{"formula": "CdF2", "case": "sheet", "xc": "HSE06@PBE", "calculated direct band gap [eV]": 5.878}
{"formula": "trigonal ILaNiO6", "sg": "P312", "xc": "BLYP", "total magnetic moment per atom [μ_B/atom]": 0.22}
{"formula": "CsCl-type RhIn", "sg": "Pm-3m", "case": "-0.5% biaxial strain in the (110) plane", "xc": "r2SCAN+rVV10", "electronic DOS in a window of about ±0.2 eV centered on the Fermi energy [states/eV per atom]": 0.569, "average v_F [10⁵ m/s]": 3.949, "strain-induced change in total energy [meV per atom]": 0.600, "average in-plane stress (tensile positive) [GPa]": -1.266}
{"formula": "tetragonal magnesium nickel nitride (MgNiN)", "sg": "P4/mmm", "xc": "r2SCAN meta-GGA", "formation energy from the elements [eV/atom]": -0.46}
{"formula": "rhombohedral Ti", "sg": "R-3m", "case": "+1.6% [1-100] uniaxial strain", "xc": "LAK", "electronic DOS in a window of about ±0.2 eV centered on the Fermi energy [states/eV per atom]": 1.030, "average v_F [10⁵ m/s]": 3.060}
{"formula": "C5FeSe5", "sg": "C2/c", "case": "+2% biaxial strain in the (100) plane", "xc": "DD-RSH-CAM", "calculated direct band gap [eV]": 2.875}
{"formula": "Au7Cu", "sg": "Fmmm", "xc": "r2SCAN meta-GGA", "electronic DOS in a window of about ±0.2 eV centered on the Fermi energy [states/eV per atom]": 0.266}
{"formula": "orthorhombic Ba2AgAuIn intermetallic", "sg": "Imm2", "case": "-1.2% [010] uniaxial strain", "xc": "PET-MAD-S 1.6 (machine-learned potential)", "cell volume per atom [Å^3/atom]": 31.0}
{"formula": "tetragonal iron nickel gallium germanide (Fe4Ni2GaGe)", "sg": "P-4m2", "xc": "DFT (PBEsol)", "cell volume per atom [Å^3/atom]": 11.4}
{"formula": "tetragonal hafnium cobalt nitride (Hf2CoN2)", "sg": "I4/mmm", "xc": "MACE-MPA-0 (machine-learned potential)", "lowest zone-center optical phonon frequency (negative if imaginary) [1/cm]": 97.17}
{"formula": "trigonal rubidium copper gallium fluoride (RbCuGaF6)", "sg": "P312", "xc": "rev-vdW-DF2", "spin polarization near E_F [%]": -100, "maximum atom-resolved spin moment [μB]": 0.738}
{"formula": "Pt7Cu", "sg": "Fm-3m", "case": "-2% uniaxial strain along [111]", "xc": "DFT (PBEsol)", "electronic DOS in a window of about ±0.2 eV centered on the Fermi energy [states/eV per atom]": 1.200, "strain-induced change in total energy [meV per atom]": 5.296, "σ_uniaxial (tensile > 0) [GPa]": -5.883}
{"formula": "rhombohedral AsCuGeSe", "sg": "R3m", "xc": "r2SCAN meta-GGA", "lattice constant a [Å]": 3.949, "lattice parameter c [Å]": 19.33, "density [g/cm3]": 5.535, "mean nearest-neighbour (NN) spacing [Å]": 2.366}
{"formula": "Ta2CSeTe", "sg": "P3m1", "xc": "r2SCAN+D3(BJ)", "lattice constant a [Å]": 3.364, "lattice parameter c [Å]": 9.333, "density [g/cm3]": 10.54, "mean nearest-neighbour (NN) spacing [Å]": 2.430}
{"formula": "HfNb3C3Si", "sg": "R3m", "xc": "r2SCAN meta-GGA", "formation energy from the elements [eV/atom]": -0.70}
{"formula": "tetragonal europium lithium phosphide (EuLi4P3)", "sg": "P4/mmm", "xc": "optPBE-vdW", "electronic DOS in a window of about ±0.2 eV centered on the Fermi energy [states/eV per atom]": 0.511, "spin polarization near E_F [%]": 42.51, "maximum atom-resolved spin moment [μB]": 6.468}